DFT results

Formula & Space group & System & Theory & Remark & Result & experiment \\
\hline
BN (boron nitride) & No. 216 & - & PET-OMat-S+D3(BJ) (machine-learned potential) & - & mean lattice thermal conductivity at 300 K 808.6 W/(m K); mean lattice thermal conductivity at 300 K with a single isotope of each element 1673 W/(m K) & thermal conductivity 7.4 W/(cm K) (zincblende) \\
CsIrSe₂ & No. 164 & lattice fixed to that of CsIrS₂ & DFT (PBEsol) & doubtful & static permittivity 13 & - \\
SrCa2Ga4 & Immm & +3.6% biaxial strain in the (001) plane & DFT (PBEsol) & - & density of states within about 0.2 eV of the Fermi level 0.592 states/eV per atom; energy relative to the unstrained cell 15.16 meV/atom; mean in-plane stress, positive in tension 2.466 GPa & - \\
K3Co2BiO6 & C2/m & - & DFT (PBEsol) & not the ground state & density of states within about 0.4 eV of the Fermi level 0.674 states/eV per atom; spin polarisation near the Fermi level -60.79 %; highest zone-centre vibration of the computed cell 472.4 cm⁻¹; largest spin moment on one atom 2.606 μB & - \\
montroydite (HgO) & Pnma & - & HSE06+D3 & without LO-TO splitting & top optical phonon 620 cm-1 & - \\
Rb₂In₂PbSn & No. 99 & under +5.4% shear between [001] and [110] & HSE06 hybrid DFT & - & energy relative to the unstrained cell 2.372 meV/atom; shear stress 0.393 GPa & - \\
NbAu₄ & No. 87 & - & optB88-vdW & - & density of states within about 0.4 eV of the Fermi level 0.766 states/eV per atom & - \\
NaY₂AgSe₄ & No. 10 & at a pressure of 1 GPa & DFT (PBEsol) & - & volume 23 Å³/atom & - \\